Formula  Space group  System  Functional  Remark  Result
ScSn3  P63/mmc  -  r²SCAN  -  ΔE_f -0.20 eV/atom
NiBi4  No. 125  (100) surface plane, thickness t = 6.5 Å  SG4  doubtful: it includes the strain energy of another functional's geometry  γ_surf 0.54 J/m^2
TiWRu3Co3  No. 115  neutral ruthenium-on-titanium antisite, relative to the pure elements, supercell of 32 atoms  r²SCAN  -  formation energy 1.78 eV
Sr2NbO4  No. 139  neutral oxygen vacancy (next to 1 Nb), relative to the pure elements, supercell of 35 atoms  r²SCAN+D3(BJ)  -  formation energy 6.17 eV
CsScMnBr6  No. 149  (11-20) surface plane, thickness t = 13.6 Å  optB88-vdW  doubtful: it includes the strain energy of another functional's geometry  γ_surf 0.26 J/m^2
La4CoBi2  No. 139  -  GGA-PBEsol  -  single-crystal elastic constant C33 101.3 GPa; single-crystal elastic constant C44 18.55 GPa; ν_VRH 0.301; longitudinal wave speed c_L in a polycrystal 3.348 km s⁻¹; shear sound speed (polycrystalline) 1.785 km s⁻¹; elastic Debye temperature θ_D 189.2 K
MgTe  No. 166  ultrathin sheet, number of layers: 1  r²SCAN+D3(BJ)  -  cleavage energy E_cl 0.21 J/m^2
Y2FeC2  No. 12  -  GGA-PBEsol  -  unit-cell edge length a 10.76 angstrom; unit-cell edge length b 4.977 angstrom; unit-cell edge length c 6.604 angstrom; calculated density 5.679 g cm⁻³; mean distance to the closest neighbouring atom 2.059 angstrom; angle β between the conventional lattice vectors a and c 121.5 degrees
RuNi2Cu2  R-3m  (10-11) surface, 4.4 Å film  r²SCAN  -  electron work function 4.66 eV
SnGe7S2Se4Te2  No. 107  -  PET-OMat-S (machine-learned potential)  -  average volume per atom 24.6 Å^3/atom
KNaSr2Br6  No. 146  neutral bromine vacancy (site 2 of 2), supercell of 30 atoms  MVS  -  net spin magnetic moment per cell 1.012 Bohr magnetons; maximum site-projected spin moment 0.039 Bohr magnetons
Pt3RhNi2Al6  I4mm  -  SevenNet-0 (machine-learned potential)  -  ΔE_f -0.89 eV/atom